Within SevenNet-0 (machine-learned potential), Bi4O4I3Br (Pm) (remark: doubtful: it relaxed to a cell whose proportions differ from the given one's by over 8%) is found to have a volume of 26.9 Å³/atom. The (10-10) facet of ScAlN2 (scandium aluminum nitride) (R-3m) (3.5 Å film) was studied in LDA, where its ionization energy equals 4.62 eV.